DFT results

compound & symmetry & system & theory & mean electron effective mass [m_e] \\
\hline
rutile ZnF2 & P4_2/mnm & uniaxially strained by -3% along [001] & PBE & 0.44 \\